First-principles data

When the gas-phase dissociative ionization e⁻ + HfF4(NHMe2) → HfF3(NHMe2)⁺ + F + 2 e⁻ is calculated with r2SCAN-D4//ωB97X-D3(BJ) (remark: not checked against measurements), the thermochemical threshold energy at 0 K is 12.50 eV.
When the gas-phase electron-impact reaction e + MoCl5(SH) → MoCl4(SH)⁺ + Cl + 2e with the cation as loosely bound fragments is calculated with PBE0-D3(BJ)//ωB97X-D3(BJ) (remark: not checked against measurements), the thermochemical threshold energy at 0 K is 9.39 eV.
We ran PBE0-D3(BJ)//ωB97X-D3(BJ) on dissociative electron attachment to gas-phase SiH3(NSi2H6) producing SiH3⁻ and NSi2H6 (remark: not checked against measurements) and found that its thermochemical threshold energy at 0 K is 3.13 eV.
We ran r2SCAN-D4//ωB97X-D3(BJ) on the gas-phase dissociative ionization e⁻ + tBuCl → tBu⁺ + Cl + 2 e⁻ (parent molecule: tert-butyl chloride) and found that its thermochemical threshold energy at 0 K is 10.16 eV.